Within r2SCAN meta-GGA, a film, in (010) orientation, of Pt$_5$Ni (approximately 12 Å thick) is found to have a DOS near E$_F$ (about ±0.2 eV) of 1.240 states/eV per atom, a degree of spin polarisation around E$_F$ of -28.54 % and a maximum local spin moment of 1.099 Bohr magnetons. Within DFT (PBEsol), Cr3Si-type V$_3$As is found to have a DOS near E$_F$ (about ±0.4 eV) of 0.812 states/eV per atom.